First-principles data

Q: What does optB88-vdW give for the (100) surface of Pd2CuIn (I4/mmm) (8.1 Å film)?
A: The work function is 4.73 eV.

Q: What does r²SCAN+SOC give for the (11-20) facet of ordered W0.75Mo0.25C (P-6m2) (t_film = 7.2 Å)?
A: The work function is 4.60 eV.

Task: estimate the vdW-DF-cx result for a (10-11) slab of CoPt4 intermetallic (~7 Å thick ({733} of the parent cubic lattice), outermost Pt replaced by Ir).
Answer: work function 5.34 eV

Task: estimate the HISS+SOC result for the (100) facet of barium iridium germanide BaIrGe (P4/nmm) (t_film = 4.2 Å).
Answer: work function 2.60 eV